Simulation summary

DFT (r2SCAN) predicts that BaPt3Ag2 [No. 191] has a free-carrier plasma energy without interband screening of 4.01 eV, a smallest principal Drude plasma energy ħω_p of 3.63 eV, a lowest-energy plasmon of 20.32 eV, a −Re(ε)/Im(ε) at a wavelength of 633 nm of 0.02, a solar absorptance at zero transmittance of 44 % and a visible transmittance T_vis at a film thickness of 10 nm of 21 %.